Simulation summary

monoclinic Fe₃K₂LiSe₄ (space group Cm, No. 8) | r2SCAN meta-GGA | largest local moment: 3.26 μB | μ0M: 0.00 T | magnetic energy difference ΔE = E_other − EFM (lowest-energy other order): -21.1 meV per magnetic atom
orthorhombic FOV (space group Ama2, No. 40) | r2SCAN+rVV10 | net magnetic moment μ: 0.67 Bohr magnetons per atom
MnHfF6 (space group Fm-3m) | r2SCAN+U+rVV10 | largest local moment: 4.27 μB | μ0M: 0.00 T | magnetic energy difference ΔE = E_other − EFM (lowest-energy other order): -1 meV per magnetic atom
YPoCl (space group Cmcm) | r2SCAN+rVV10 | average volume per atom: 32.6 Å3/atom